Q: What does PBEsol give for a substitutional Mn impurity at the Sc site (site 2 of 2) in Ba$_{3}$Sc$_{4}$O$_{9}$ (No. 166) (substituted fraction x = 1/12) (remark: doubtful)?
A: The calculated widest gap near the Fermi level is 1.554 eV.

Q: What does LDA give for a substitutional In impurity at the Cu site in stannite Cu$_{2}$HgSiTe$_{4}$ (No. 121) (substituted fraction x = 1/8) (remark: doubtful: it includes the strain energy of another functional's geometry)?
A: The substitution energy is 1.2 eV.

Task: estimate the r2SCAN+rVV10 result for a neutral Sb vacancy in Zr$_{5}$Sb$_{3}$S (No. 162) (54 atoms per supercell).
Answer: density of states within about 0.4 eV of the Fermi level 0.557 states/eV per atom

Q: What does PBEsol+DMFT give for a neutral S vacancy (site 4 of 4) in KV5S8 (C2/m) (28-atom cell)?
A: The largest lasting moment of a d shell in the paramagnet is 0.729 μB and the largest instantaneous moment of a d shell is 1.960 μB.

Task: estimate the PBEsol result for a neutral Nb vacancy in Nb2VW (P4/mmm) (32-atom cell) (remark: not the ground state; doubtful).
Answer: density of states within about 0.4 eV of the Fermi level 1.208 states/eV per atom

Q: What does HSE06 give for the (001) surface of CrAg8 (I4/mmm) (6.1 Å film) (remark: doubtful: it includes the strain energy of another functional's geometry)?
A: The surface energy is 0.9 J/m2.

Q: What does SevenNet-0 (machine-learned potential) give for Ta$_{2}$TiNb$_{12}$ (No. 87)?
A: The elastic Debye temperature is 116.4 K.

Q: What does AM05 give for a neutral Y vacancy in Y$_{2}$Sc$_{4}$AlN$_{7}$ (No. 166) (42 atoms per supercell)?
A: The calculated widest gap near the Fermi level is 0.421 eV and the calculated gap between filled and empty levels is 0.000 eV.